Computed values

Si–C bond hydrolysis of the low-k SiCOH model cluster Si(OSiH3)(OH)2-CH3 in liquid water, 3 further explicit waters, in pure water, associative path
functional: ωB97M-V/SMD//B3LYP-D4
remark: this method missed its lab check; in ωB97M-V/SMD it lies below a neighboring minimum, so is no barrier from that side
first transition-state Gibbs energy referenced to infinitely separated reactants (silicon–oxygen bond formation and 2 hydrogen transfers, 25 °C): 104.2 kJ/mol

Ge–Te bond oxidation in GeH2(OH)-TeGeH3 (GeTe cluster model) by aqueous Br2, 3 further explicit waters, etchant at 1 mol/L, multistep oxidation
functional: PBE0-D3(BJ)/SMD//B3LYP-D4
remark: this method missed its lab check; in ωB97M-V/SMD it lies below a neighboring minimum, so is no barrier from that side
Gibbs energy of activation Δ‡G for TS1 measured from the isolated reactants (formation of the Te-Br bond, 25 °C): 23.0 kJ/mol

Ge-Ge scission by H2O(l) (Ge model cluster: Ge(GeH3)3-GeH3), 3 further explicit waters, in pure water, direct path with no adduct
functional: ωB97M-V/C-PCM//B3LYP-D4
remark: this method missed its lab check; no saddle was found, so a constrained structure stands in for it
free-energy barrier from the infinitely separated reactants to the first TS at 25 °C (Ge–O bond formation, Ge–Ge bond rupture and H transfer): 217.4 kJ/mol

HF-assisted hydrolysis of the Si–F bond in Si(OSiH3)3–F (a cluster model of fluorinated SiO2) in aqueous solution, 3 further explicit waters, etchant at 1 mol/L, associative path
functional: r²SCAN-D4/SMD//B3LYP-D4
remark: this method missed its lab check; in ωB97M-V/SMD it lies below a neighboring minimum, so is no barrier from that side
ΔG_TS1 referenced to the separate reactants (Si–O bond making and H transfer, T = 25 °C): 57.0 kJ/mol

aqueous cleavage of the Si-H bond of SiH-H on an edge of a ten-atom cage cut from silicon and capped with H, as on a (100) face (a cluster model of silicon) by HF, 3 further explicit waters, etchant at 1 mol/L, associative path
functional: ωB97M-V/C-PCM//B3LYP-D4
remark: this method missed its lab check; in ωB97M-V/SMD it lies below a neighboring minimum, so is no barrier from that side
first transition-state Gibbs energy referenced to infinitely separated reactants (silicon–fluorine bond formation and 2 hydrogen transfers, 25 °C): 91.0 kJ/mol

the aqueous cleavage of the Si-N bond of SiF3-NHSiH3 (a cluster model of silicon nitride) by water (helped by ethylenediamine), 3 further explicit waters, etchant at 1 mol/L, associative path
functional: r²SCAN-D4/SMD//B3LYP-D4
remark: this method missed its lab check; no saddle was found, so a constrained structure stands in for it; in ωB97M-V/SMD it lies below a neighboring minimum, so is no barrier from that side
Gibbs energy of activation Δ‡G for TS1 measured from the isolated reactants (formation of the Si-O bond, 25 °C): 19.9 kJ/mol

aqueous cleavage of the Si-H bond of Si(SiH3)(PH2)(OH)-H (a cluster model of silicon with phosphorus) by HF, 3 further explicit waters, etchant at 1 mol/L, associative path
functional: ωB97M-V/SMD//B3LYP-D4
remark: this method missed its lab check; in ωB97M-V/SMD it lies below a neighboring minimum, so is no barrier from that side
first transition-state Gibbs energy referenced to infinitely separated reactants (silicon–fluorine bond formation and 2 hydrogen transfers, 25 °C): 55.0 kJ/mol

aqueous cleavage of the Si-F bond of Si(OSiH3)3-F (a cluster model of fluorinated SiO2) by H3PO4, 3 further explicit waters, etchant at 1 mol/L, associative path
functional: PBE0-D3(BJ)/SMD//B3LYP-D4
remark: this method missed its lab check; in ωB97M-V/SMD it lies below a neighboring minimum, so is no barrier from that side
Gibbs energy of activation Δ‡G for TS1 measured from the isolated reactants (formation of the Si-O bond, 25 °C): 50.2 kJ/mol